Compound; Symmetry; Case; Method; Result
MgZnSi2O6; Cm; +2% uniaxial strain along [010]; GGA-PBEsol; "longest distance from Si to its first shell of neighbours 1.714 Å; mean transverse strain -0.652 %"
VNbO₄; Cmmm, No. 65; (001) biaxial strain, ε = +1%; GGA-PBEsol; "density of states within about 0.2 eV of the Fermi level 0.533 states/eV per atom; spin polarisation near the Fermi level 80.63 %; largest spin moment on one atom 1.459 μB; energy relative to the unstrained cell 2.233 meV/atom; mean in-plane stress, positive in tension 3.708 GPa"